First-principles data

Compound; Space group; Case; Functional; Remark; Result
aq. H2O2 oxidation of GaCl2(H2O)-AsH2 (Ga-As bond, GaAs cluster model); -; explicit solvation by 3 extra waters, 1 molar etchant, oxidation in more than one elementary step; ωB97M-V/SMD//B3LYP-D4; "this method missed its lab check; B3LYP-D4 and ωB97M-V disagree, so the saddle may be misplaced; probably too high, as this functional overestimates saddles with a long O-O bond; the metal has fewer neighbors than in many solids, so may react far more easily than its film; the metal may hold too few waters; ωB97M-V's barriers on metals are below measured ones"; "maximum Gibbs energy rise from the reactants or any minimum to a later transition state at 25 °C 106.3 kJ mol⁻¹; log₁₀(k_TST/s⁻¹) per bond (25 °C, [etchant] = 1 M) -5.8"
single Mo adatom on the Co_0.75Pb_0.25 top layer of Co(0001); -; -; transition-state theory on r2SCAN+rVV10 with RPBE's prefactor; "not checked against measurements; the adatom is metastable, as it's lower once it enters or rearranges the surface; the added element's arrangement is assumed; the prefactor is assumed, and may be tenfold off"; "site-exchange rate per path with a top-layer atom, 25 °C 2.7e-08 s⁻¹; site-exchange rate per path with a top-layer atom, 100 °C 0.00028 s⁻¹; site-exchange rate per path with a top-layer atom, 250 °C 11 s⁻¹; site-exchange rate per path with a top-layer atom, 400 °C 3700 s⁻¹"
reaction Ir(hfac)* → Ir* + hfac* on Ir(111); -; hfac: hexafluoroacetylacetonate; rev-vdW-DF2; "this method missed its lab check; the barrier may be too low, as DFT didn't follow the whole path; DFT didn't follow the whole path"; E_a from the adsorbed reactant 1.36 eV
free-standing (110) film of 10 cation layers cut from zinc blende (F-43m) ZnO; -; indices in the a, b, c = 4.5, 4.5, 4.5 Å setting, adsorbate-free; r2SCAN+rVV10; not checked against measurements; "specific surface energy (mean of both faces) 1.34 J m⁻²; total energy minus that of bulk wurtzite (B4, P63mc) 261.5 meV per cation; energy of the crystal that it was cut from relative to the bulk wurtzite (P63mc) phase 17.1 meV per cation; size of the vacuum-level shift from one face to the other 0.00 eV"
P at the Σ11 (113)[1-10] STGB in fcc Cu; -; Cu-site substitution, solute areal density 1.18 nm⁻²; r2SCAN + Landauer transport; "this method missed its lab check on pure metals' clean boundaries; may not be converged"; "impurity-induced excess boundary resistance (resistance × area) 0.118 fΩ m²; area-specific resistance 0.183 fΩ m²; average reflection probability R 17.2 %; G/A (Landauer) 0.9397 ×10¹⁵ S/m²"
S + Ni system (two neutral atoms in free space); -; lowest potential curve found, separated-atom asymptote set to zero; scalar-relativistic MP2; not checked against measurements; "interatomic potential energy U(r) at r = 0.2 Å 8533.3 eV; interatomic potential energy U(r) at r = 0.25 Å 5341.7 eV; interatomic potential energy U(r) at r = 0.3 Å 3489.8 eV; interatomic potential energy U(r) at r = 0.35 Å 2346.8 eV; interatomic potential energy U(r) at r = 0.4 Å 1623.4 eV; interatomic potential energy U(r) at r = 0.45 Å 1161.3 eV"
β-silicon nitride; P6_3/m; complex of substitutional As on the N site and a vacancy on the N sublattice, in the lowest-energy configuration along its migration path; r2SCAN; not checked against measurements; "Ω_rel for q = +1 with E_F at the valence-band maximum 11.3 Å³; relaxation volume in charge state +1 with the Fermi level at the conduction band minimum 13.7 Å³"
gaseous Ru(C2Me2)(CO)3; -; name: (2-butyne)tricarbonylruthenium; ωB97M-V//ωB97X-D3(BJ); not checked against measurements; "vertical ionization potential 8.54 eV; electron affinity at the fixed neutral geometry 0.64 eV; adiabatic electron affinity (EA_a) 1.14 eV; E(neutral) − E(anion) at the anion's equilibrium geometry 1.57 eV"
MoCl4(g) + 2 Si2H6(g) → MoSi2(s) + 2 SiCl2(g) + 6 H2(g); -; -; RPBE//rev-vdW-DF2; this method missed its lab check, putting depositions too far uphill; "reaction energy from total electronic energies -1.11 eV; Gibbs free energy of reaction at 200 °C and 1 bar partial pressure of each gas -3.94 eV; Gibbs free energy of reaction at 300 °C and 1 bar partial pressure of each gas -4.47 eV; Gibbs free energy of reaction at 400 °C and 1 bar partial pressure of each gas -5.00 eV"
GaMe3 adsorbed on fluorinated α-Al2O3(0001), with 15.3 bridging F per nm²; -; coverage 0.73 per nm², intact; RPBE-D3//r2SCAN+rVV10; not checked against measurements; adsorption energy (negative if bound) -0.40 eV
a-InGaZnO4 (cooling rate 3 K/ps); -; O atom (bonded to 2 In and 1 Ga at 1.83 to 2.11 Å), undefected host, quenched structure no. 1; HSE06 on r2SCAN geometries; "such values missed their lab check; a learned potential made the glass"; ¹⁷O quadrupolar coupling constant C_Q 5.70 MHz
amorphous In-Ga-Zn oxide (In:Ga:Zn = 2:2:1); -; In atom (bonded to 6 O at 2.09 to 2.43 Å), defect-free, quenched sample 1; HSE06 on r2SCAN geometries; "such values missed their lab check, which had only other elements; a learned potential made the glass; the sign means little, as η is near 1"; ¹¹⁵In quadrupolar coupling constant C_Q -175 MHz
an adlayer of CH3CH(CH2)CH3 on Al/Sc-terminated Al3Sc(111); -; 1.16 nm² cell; r2SCAN+rVV10//rev-vdW-DF2; "not checked against measurements; the surface itself rearranges; at best metastable in rev-vdW-DF2; a forced packing, past saturation; may be far too high, as forms that rebuild the surface were set aside"; integral formation energy per adsorbate at 6.9 nm⁻², CH4(g)/H2(g) references 3.81 eV
ZrO2:(La,Ta) in the polar Pca2₁ phase, on 6.25% and 6.25% of cation sites respectively; -; (001) thin film under 0% biaxial strain, one quasirandom Zr28La2Ta2O64 supercell; r2SCAN+rVV10; not checked against measurements; "one third of the trace of the static dielectric tensor at fixed strain 27.0; ε_zz^S (static, z along the film normal) 29.2; direction-averaged optical permittivity 5.07; low-frequency dielectric constant along [100], the long axis, at constant strain 22.7; ε_b at fixed strain (static) 29.2; ε_cc(0) at fixed strain, c being the polar axis 29.2"
gas-phase reaction Ru(dmpd)2 → Ru(CH3C(CH2)CHC(CH2)CH2) + Hdmpd; -; Hdmpd: 2,4-dimethyl-1,3-pentadiene, dmpd: 2,4-dimethylpentadienyl; ωB97M-V//PBE0-D3(BJ); "this method missed its lab check on main-group barriers; the saddle lies below the separated products"; single-step activation enthalpy at 298 K 270.1 kJ mol⁻¹
monoclinic hafnium oxide; -; complex of substitutional N on the O site and a H interstitial, charge -1, spin 1/2, on the O site with 3 Hf at a mean 2.08 Å, about C1 symmetry, nucleus: Hf with 7 O at 2.06 to 2.24 Å, 3.38 Å from the atom with the most spin; HSE06; "hardly checked against measurements for such a metal; this charge is never the stable one; the orbital term is left out, and may be large; the isotropic part lacks core polarization"; "isotropic hyperfine coupling constant of ¹⁷⁷Hf 16.1 MHz; axial hyperfine constant b of hafnium-177 with A∥ = a + 2b -0.94 MHz"
an extra Ba atom in organosilicate glass (SiCOH) with two methyl groups to three Si; -; charge +2, Fermi level at mid-gap, mean over cells' lowest sites; r2SCAN; "not checked against measurements; the glass is a bond-switching model"; "insertion energy relative to bulk Ba -1.86 eV; insertion energy relative to an isolated Ba atom -3.88 eV"
W-doped InGaZnO4 (R3m, 25% of Ga sites substituted, 3.1×10²¹ cm⁻³); -; crystalline, Ga and Zn in distinct layers, ordered neutral dopants, lattice constants fixed at pristine r2SCAN values, dopant site symmetry m, SOC neglected; r2SCAN; "not checked against measurements; another form is close in energy, and other methods may prefer it; its carriers are neither clearly free nor bound"; "ΔE_V on doping (host-core aligned) -0.122 eV; spectral weight P_Km(k) of the valence band edge state 92 %; W-projected weight of the valence-band edge 1.1 %; E_v(minority spin) − E_v(majority spin) 0.049 eV"
low-cristobalite SiO2 (101) facet terminated by single silanols at 4.9/nm²; -; "surface O atom (bonded to Si, and to Zr of the adsorbate; 0.3 Å below the adsorbate-free surface's top heavy atom) beside the adsorbed product of the step O-Zr(C5H5)(NMe2)2* → O-ZrH(C5H5)(NMe2)* + MeN=CH2 (earlier: ZrCp(NMe2)3 binds at O-H and loses NMe2 as HNMe2), at a coverage of 0.61/nm²"; r2SCAN+rVV10; the product may have lower forms; "bond distance R(O–Si) 1.61 Å; O–Zr(ads) bond length 1.98 Å"
hcp-Ru STGB (11-23)[1-100] with Co solute; -; one impurity atom per 0.83 nm²; r2SCAN; "not checked against measurements; the host has moments that may be an artifact"; E_seg^FS (substitutional site in bulk Ru → as-cleaved surface site, negative = bound) -0.78 eV
otherwise H-terminated Ge(001)-(2×1); -; reaction AsH3(g) → AsH2* + H* (dissociative adsorption) at the two atoms of one dimer (bare Ge and bare Ge), 2.56 nm² simulation cell; rev-vdW-DF2//r2SCAN+rVV10; r2SCAN+rVV10 missed its lab check on barriers; "surface reaction barrier from the adsorbed reactant, E_act 0.67 eV; saddle-point energy relative to the separated reactants 0.06 eV; reverse activation energy 1.60 eV"
gaseous Ti(NEtMe); -; name: (ethylmethylamido)titanium; ωB97M-V//ωB97X-D3(BJ); a ground state's spin is unsure; "Ti 4s weight in the hole orbital created by vertical ionization 81 %; Ti 3d weight in the hole orbital created by vertical ionization 10 %; vacated-MO fraction outside the free atoms' occupied AO shells (vertical ionization) 8 %; hole-orbital RMS radius (vertical ionisation) 2.0 Å"
LiAuSn; P63/mmc; r2SCAN structure; HSE06 + Boltzmann transport with a constant mean free path; not checked against measurements; "three-axis average of the transverse orbital MR at a field-mean free path product of 100 T nm 2.5 %; three-axis average of the transverse orbital MR at a field-mean free path product of 1000 T nm 51 %; longitudinal orbital MR ratio [ρ(B) − ρ(0)]/ρ(0) at Bℓ = 100 T nm, three-axis mean 1.0 %; longitudinal orbital MR ratio [ρ(B) − ρ(0)]/ρ(0) at Bℓ = 1000 T nm, three-axis mean 15 %"
Ag; Fm-3m; Cd on Ag's site at the intrinsic stacking fault on (111), relative to its site in the bulk; r2SCAN (VASP); not checked against measurements; "E_seg (hexagonal stacking, 1.2 Å from the fault midplane) -0.011 eV; relative energy of the site with local cubic stacking at a distance of 3.6 Å from the middle of the fault -0.001 eV; relative energy of the site with local cubic stacking at a distance of 5.9 Å from the middle of the fault 0.002 eV; relative energy of the site with local cubic stacking at a distance of 10.7 Å from the middle of the fault 0.001 eV"